First-principles data

Formula	Space group	Case	Functional	Remark	Result
MgY5Sc4	P4/mmm	(101) surface, 10.2 Å film	r2SCAN	-	average DOS within approximately ±0.2 eV of the Fermi level 1.621 states/eV per atom
Ti2RhPdGa2	P-6m2, #187	neutral Rh_Ga defect (next to 3 Pd, 2 Rh and 6 Ti), pure-element reservoirs, 36-atom supercell	PET-OMat-S (machine-learned potential)	-	formation energy E_f 0.61 eV
Fr2Se	Fm-3m	-	PET-MAD-S 1.6 (machine-learned potential)	without LO-TO splitting	maximum zone-center phonon frequency (no LO-TO splitting) 79 cm⁻¹
Ta3NbCr3	P-6m2, #187	-	HSE06	-	average DOS within approximately ±0.4 eV of the Fermi level 0.556 states/eV per atom; E_mix (ref. Ta4Cr3 and Nb4Cr3, both P6/mmm) -0.920 meV/atom
Sr3Ca2Sb3	P6_3/mcm, #193	neutral Sr_Ca defect, pure-element reservoirs, 32-atom supercell	PBEsol	-	formation energy E_f -0.01 eV
Pb4Sn2S3Se3	Cm	-	HSE06	doubtful: it includes the strain energy of another functional's geometry	ΔE_f -0.51 eV/atom
Zr6MnS2	P31m, #157	neutral V_S defect, 27-atom simulation cell	r2SCAN	-	average DOS within approximately ±0.4 eV of the Fermi level 0.782 states/eV per atom; spin polarization near E_F 0.74 %; largest local magnetic moment (spin contribution) 1.933 μB
Pd12In3Sn	P4/mmm, #123	-	N12	-	average DOS within approximately ±0.4 eV of the Fermi level 0.715 states/eV per atom
1T-TiS2	P-3m1	Ce substituting for Ti, 1 in 9	MS1	doubtful: it includes the strain energy of another functional's geometry	substitutional energy -0.35 eV
Co2PtNi3	Amm2, #38	neutral V_Ni defect (next to 4 Co, 6 Ni and 2 Pt), 36-atom simulation cell	PBEsol	-	avg. 1NN radial relaxation around the defect (+ outward, − inward) -0.018 Å; maximum atomic displacement in the host lattice 0.049 Å
MnIr3	P-6m2, #187	-	HSE06	-	average DOS within approximately ±0.4 eV of the Fermi level 0.693 states/eV per atom
PuOF(100) surface	P4/nmm, #129	5.9-Å-thick slab	r2SCAN	-	net magnetic moment μ 1.67 Bohr magnetons per atom
Nb24Te7Br	R3, #146	dopants on nearby sites	r2SCAN+SOC	-	average DOS within approximately ±0.4 eV of the Fermi level 0.531 states/eV per atom
rocksalt ScAs(001) surface	Fm-3m, #225	8.1-Å-thick slab	HSE06	doubtful: it includes the strain energy of another functional's geometry	surface energy per unit area 0.72 J/m2
NbNi2	P6_3/mmc, #194	neutral Nb_Ni defect (site 1 of 2), 36-atom simulation cell	SG4	-	average DOS within approximately ±0.4 eV of the Fermi level 1.268 states/eV per atom
Sr2SbSnAs	P-1, #2	Ge_As defect, substituted fraction x = 1/6	r2SCAN	-	substitutional energy 2.06 eV